Computed values

monoclinic O$_{6}$SbScSr$_{2}$
functional: DFT-HSE06
K$_{HSE06}$: 159 GPa
G$_{HSE06}$: 91 GPa
elastic modulus E at the HSE06 level: 229 GPa

GaO$_{6}$Y$_{3}$ in Cmc2$_{1}$
functional: DFT-HSE06
K$_{HSE06}$: 148 GPa
G$_{HSE06}$: 69 GPa
elastic modulus E at the HSE06 level: 178 GPa

CdHg$_{2}$SeTe$_{2}$ in Imm2
functional: DFT-HSE06
K$_{HSE06}$: 43 GPa
G$_{HSE06}$: 16 GPa
elastic modulus E at the HSE06 level: 42 GPa

CdMgP$_{4}$Sn$_{2}$ in I$\bar{4}$
functional: DFT-HSE06
K$_{HSE06}$: 64 GPa
G$_{HSE06}$: 31 GPa
elastic modulus E at the HSE06 level: 81 GPa

wurtz-stannite CdGeLi$_{2}$O$_{4}$
functional: DFT-HSE06
K$_{HSE06}$: 82 GPa
G$_{HSE06}$: 39 GPa
elastic modulus E at the HSE06 level: 101 GPa

InO$_{4}$Ru in P2$_{1}$/c
functional: DFT-HSE06
K$_{HSE06}$: 206 GPa
G$_{HSE06}$: 90 GPa
elastic modulus E at the HSE06 level: 235 GPa

AlLu$_{3}$O$_{6}$ in R$\bar{3}$
functional: DFT-HSE06
K$_{HSE06}$: 174 GPa
G$_{HSE06}$: 81 GPa
elastic modulus E at the HSE06 level: 210 GPa

Ag$_{3}$F$_{6}$In in P2$_{1}$/c
functional: DFT-HSE06
remark: relaxed again to a c axis 9% longer than its try's
K$_{HSE06}$: 46 GPa
G$_{HSE06}$: 10 GPa
elastic modulus E at the HSE06 level: 28 GPa